Calculated properties

Q: What does DFT-HSE06 give for ClSiYb in No. 164?
A: The theoretical electronic band gap E_g with SOC included is 0.00 eV.

Task: estimate the r²SCAN+rVV10 result for CaSb₂Zn in No. 139.
Answer: density of states at the Fermi level with spin-orbit coupling 0.13 per eV per atom

Q: What does DFT-r2SCAN give for Chevrel phase LiMo₆Se₈ in No. 148?
A: The Re(ε) at 633 nm is 17 and the optical dielectric constant (imaginary part, 633 nm) is 8.3.

Q: What does DFT-r2SCAN give for K₂O₈S₂ in No. 2?
A: The hydrostatic bulk modulus is 18.6 GPa.